Calculated properties

* Pb$_{2}$MgSSe$_{2}$ (#44), (100) surface, 8.1 Å thin film: r²SCAN+SOC ionization potential 4.9 eV
* HfTiSnS6, neutral titanium on the hafnium site (Ti_Hf) in a sheet, 36-atom host supercell: SG4 (remark: doubtful) ionization potential 6.3 eV
* Zr$_{3}$S$_{5}$Te (#157), freestanding sheet, 3L: MGGAC ionization potential 6.6 eV
* AlMn$_{2}$O$_{6}$, (10$\bar{1}$0) surface slab, film thickness ~8 Å, plane indexed on the ordered lattice, Cr replacing the outermost Mn atoms: EV93 ionization potential 6.9 eV
* Mg$_{2}$BN$_{2}$Br (#15), (001) surface, 12.2 Å thin film: GGA-PBEsol ionization potential 6.0 eV
* ZrBaN$_{2}$, (100) surface slab, approximately 10 Å thick: GGA-PBEsol ionization potential 2.7 eV
* orthorhombic calcium metagermanate perovskite, (001) surface, 5.3 Å thin film: HSE ionization potential 6.1 eV
* Cd$_{2}$Mg$_{2}$S$_{3}$Se (#8), (010) surface, 10.3 Å thin film: TASK ionization potential 6.3 eV